Formula & Space group & Case & Theory & Result \\
\hline
Ta$_{4}$Ti$_{4}$W$_{3}$(110) & No. 12 & slab thickness = 8.9 Å & r2SCAN & nearest-neighbor distance averaged over all atoms 2.639 angstrom; slab thickness d between the centres of the outermost atoms 8.084 angstrom; shortest nearest-neighbor distance 2.596 angstrom \\
Y3CuO6 & P-1 & (110) surface, 8.6 Å film & HSE06 & nearest-neighbor distance averaged over all atoms 2.012 angstrom; slab thickness d between the centres of the outermost atoms 7.598 angstrom; shortest nearest-neighbor distance 1.822 angstrom \\
MgNbPt$_{2}$(110) & No. 123 & slab thickness = 6.1 Å & r2SCAN & nearest-neighbor distance averaged over all atoms 2.756 angstrom; slab thickness d between the centres of the outermost atoms 4.683 angstrom; shortest nearest-neighbor distance 2.716 angstrom \\
K2ZnF4 & I4/mmm & (001) surface, 13.0 Å film & HSE06 & nearest-neighbor distance averaged over all atoms 2.222 angstrom; slab thickness d between the centres of the outermost atoms 10.60 angstrom; shortest nearest-neighbor distance 2.007 angstrom \\
Au$_{4}$Cu$_{5}$Ni(110) & No. 123 & slab thickness = 6.2 Å & r2SCAN & nearest-neighbor distance averaged over all atoms 2.572 angstrom; slab thickness d between the centres of the outermost atoms 4.136 angstrom; shortest nearest-neighbor distance 2.358 angstrom \\
Au$_{4}$Ga$_{2}$Y$_{3}$(010) & No. 12 & slab thickness = 9.0 Å & r2SCAN & nearest-neighbor distance averaged over all atoms 2.696 angstrom; slab thickness d between the centres of the outermost atoms 7.367 angstrom; shortest nearest-neighbor distance 2.549 angstrom \\
BaVAsO6 & P312 & (11-20) surface, 5.0 Å film & HSE06 & nearest-neighbor distance averaged over all atoms 1.770 angstrom; slab thickness d between the centres of the outermost atoms 4.803 angstrom; shortest nearest-neighbor distance 1.592 angstrom \\
MoCo2Al & P4/mmm & (110) surface, 3.8 Å film & r2SCAN & nearest-neighbor distance averaged over all atoms 2.439 angstrom; slab thickness d between the centres of the outermost atoms 2.237 angstrom; shortest nearest-neighbor distance 2.434 angstrom \\
V4Cr & R-3m & (10-11) surface, 3.4 Å film & r2SCAN & nearest-neighbor distance averaged over all atoms 2.208 angstrom; slab thickness d between the centres of the outermost atoms 2.238 angstrom; shortest nearest-neighbor distance 2.149 angstrom \\
zinc diarsenide (ZnAs$_{2}$) & No. 96 & (001) facet, slab thickness = 9.7 Å & HSE06 & nearest-neighbor distance averaged over all atoms 2.419 angstrom; slab thickness d between the centres of the outermost atoms 7.960 angstrom; shortest nearest-neighbor distance 2.399 angstrom \\
S$_{8}$Sn$_{2}$TiV & No. 10 & two-dimensional structure, layer count 1 & r2SCAN+D3(BJ) & nearest-neighbor distance averaged over all atoms 2.444 angstrom; out-of-plane distance between the outermost atoms 2.899 angstrom; lattice parameter a 6.223 angstrom; b-axis lattice constant 7.008 angstrom \\
MgSr$_{2}$Zn & - & (110)-oriented slab, thickness t ≈ 14 Å (ordered-cell indices), Hg substitution at the outermost Zn sites & PBEsol & nearest-neighbor distance averaged over all atoms 3.338 angstrom; out-of-plane distance between the outermost atoms 11.17 angstrom; separation between a replacement atom and the closest atom in the rest of the thin film 3.230 angstrom \\
Nb$_{6}$Ta(100) & No. 139 & slab thickness = 4.9 Å & r2SCAN & nearest-neighbor distance averaged over all atoms 2.736 angstrom; slab thickness d between the centres of the outermost atoms 2.878 angstrom; shortest nearest-neighbor distance 2.734 angstrom \\
Au$_{2}$InLu$_{2}$(100) & No. 127 & slab thickness = 7.7 Å & r2SCAN & nearest-neighbor distance averaged over all atoms 2.877 angstrom; slab thickness d between the centres of the outermost atoms 5.998 angstrom; shortest nearest-neighbor distance 2.845 angstrom \\
As$_{2}$Co$_{4}$Hf(100) & No. 136 & slab thickness = 3.5 Å & PBEsol & nearest-neighbor distance averaged over all atoms 2.381 angstrom; slab thickness d between the centres of the outermost atoms 3.009 angstrom; shortest nearest-neighbor distance 2.293 angstrom \\
Sr2Rh & Fm-3m & (311) surface, 10.9 Å film & r2SCAN & nearest-neighbor distance averaged over all atoms 2.923 angstrom; slab thickness d between the centres of the outermost atoms 9.848 angstrom; shortest nearest-neighbor distance 2.819 angstrom \\
BeHgS$_{2}$(11-20) & No. 160 & slab thickness = 7.5 Å & HSE06 & nearest-neighbor distance averaged over all atoms 2.162 angstrom; slab thickness d between the centres of the outermost atoms 6.486 angstrom; shortest nearest-neighbor distance 2.031 angstrom \\
B$_{2}$TiW(010) & No. 26 & slab thickness = 4.5 Å & r2SCAN & nearest-neighbor distance averaged over all atoms 2.004 angstrom; slab thickness d between the centres of the outermost atoms 3.030 angstrom; shortest nearest-neighbor distance 1.788 angstrom \\
Ag$_{2}$Al$_{2}$Ba(100) & No. 139 & slab thickness = 6.7 Å & r2SCAN & nearest-neighbor distance averaged over all atoms 2.770 angstrom; slab thickness d between the centres of the outermost atoms 4.673 angstrom; shortest nearest-neighbor distance 2.530 angstrom \\
Co5Pd3 & P3m1 & (11-20) surface, 5.2 Å film & PBEsol & nearest-neighbor distance averaged over all atoms 2.385 angstrom; slab thickness d between the centres of the outermost atoms 4.200 angstrom; shortest nearest-neighbor distance 2.285 angstrom \\
PrCoGe & P4/nmm & (100) surface, 6.1 Å film & PBEsol & nearest-neighbor distance averaged over all atoms 2.478 angstrom; slab thickness d between the centres of the outermost atoms 4.450 angstrom; shortest nearest-neighbor distance 2.333 angstrom \\
GeMg$_{2}$O$_{6}$Si(010) & No. 14 & slab thickness = 7.6 Å & HSE06 & nearest-neighbor distance averaged over all atoms 1.798 angstrom; slab thickness d between the centres of the outermost atoms 7.049 angstrom; shortest nearest-neighbor distance 1.653 angstrom \\
InSn$_{3}$(0001) & No. 194 & slab thickness = 8.2 Å & PBEsol & nearest-neighbor distance averaged over all atoms 3.218 angstrom; slab thickness d between the centres of the outermost atoms 5.570 angstrom; shortest nearest-neighbor distance 3.186 angstrom \\
Sr5Ca & Pmmn & (010) surface, 12.5 Å film & r2SCAN & nearest-neighbor distance averaged over all atoms 4.084 angstrom; slab thickness d between the centres of the outermost atoms 10.32 angstrom; shortest nearest-neighbor distance 4.050 angstrom \\